Task: estimate the transition-state theory on optB88-vdW//r2SCAN+rVV10 result for the reaction Mo(PhEt)2 → Mo(PhEt)* + PhEt (Mo(PhEt)2 = bis(ethylbenzene)molybdenum) at a full inhibitor layer of butanal (bound by butanal → C4H8O*; 0.9 per nm²) on amorphous Si3N4 with 4.3 NH2 and 4.3 NH per nm² (1.16 nm² cell, gas at 10 Pa) (remark: not checked against measurements; crowded by its periodic images; from a constrained structure, not a true saddle; its edge-sharing tetrahedra may be unusually reactive; one patch of a glass that a learned potential made; the slab has a lower form; with estimated vibrations).
Answer: Arrhenius activation energy at 250 °C, relative to the adsorbed state 1.46 eV and log10 of the surface reaction rate constant relative to the adsorbed state, k in s⁻¹, T = 250 °C -2.9

Q: What does transition-state theory on HSE06-D3(BJ)//r2SCAN+rVV10 give for the reaction O-H* + Hf(NEtMe)4 → O-Hf(NEtMe)3* + HNEtMe (Hf(NEtMe)4 = tetrakis(ethylmethylamido)hafnium) at a full inhibitor layer of bis(dimethylamino)dimethylsilane (bound by SiMe2(NMe2)2 + H* → SiC4H12N* + C2H7N; 2.1 per nm²) on amorphous SiO2 surface bearing 4.1 OH groups per nm² (1.45 nm² surface unit cell, gas-phase pressure of 10 Pa) (remark: not checked against measurements; from a constrained structure, not a true saddle; one patch of a glass that a learned potential made; the slab has a lower form; with estimated vibrations)?
A: The Arrhenius activation energy at 250 °C, relative to the adsorbed state is 0.91 eV, the log10 of the surface reaction rate constant relative to the adsorbed state, k in s⁻¹, T = 250 °C is -0.1, the common logarithm of the rate coefficient for the reverse process (per second) at 250 °C is 3.2 and the log10 of the reaction probability per impingement at T = 250 °C is -13.3.

Q: What does transition-state theory on r2SCAN+rVV10 give for the reaction HfCl4 → HfCl3* + Cl* at a full inhibitor layer of (dimethylamino)trimethylsilane (bound by SiMe3(NMe2) + H* → SiC3H9* + C2H7N; 2.8 per nm²) on Cu2O(100) slab with 5.6 bridge-bonded OH per nm² (native Cu oxide model) (1.43 nm² surface unit cell, gas-phase pressure of 10 Pa) (remark: not checked against measurements; with estimated vibrations)?
A: The Arrhenius activation energy at 250 °C, relative to the adsorbed state is 0.86 eV, the log10 of the prefactor of the reaction from the adsorbed state in s⁻¹ at 250 °C is 11.0, the log10 of the surface reaction rate constant relative to the adsorbed state, k in s⁻¹, T = 250 °C is 2.7 and the log10 of the reaction probability per impingement at T = 250 °C is -11.5.

Q: What does transition-state theory on r2SCAN+rVV10 give for the reaction HfCp(NMe2)3 → C11H22HfN3* + H* (by C-H scission; HfCp(NMe2)3 = (cyclopentadienyl)tris(dimethylamido)hafnium) at a full inhibitor layer of 3-hexyne (bound by hexyne → C6H9* + ½ H2; 3.2 per nm²), less one molecule per cell, on clean Ru(0001) (1.57 nm² surface unit cell, gas-phase pressure of 10 Pa) (remark: not checked against measurements; with estimated vibrations)?
A: The Arrhenius activation energy at 250 °C, relative to the adsorbed state is 0.80 eV, the log10 of the prefactor of the reaction from the adsorbed state in s⁻¹ at 250 °C is 8.4, the log10 of the surface reaction rate constant relative to the adsorbed state, k in s⁻¹, T = 250 °C is 0.7, the common logarithm of the rate coefficient for the reverse process (per second) at 250 °C is 8.0 and the log10 of the reaction probability per impingement at T = 250 °C is -12.1.